Calculated properties

gaseous MnCp(CO)(N2), name: carbonyl(cyclopentadienyl)(dinitrogen)manganese by ωB97M-V//ωB97X-D3(BJ) (remark: not checked against measurements; a ground state's spin is unsure; spin-contaminated) => vertical EA 0.47 eV, electron affinity E(optimized neutral) − E(optimized anion) 0.71 eV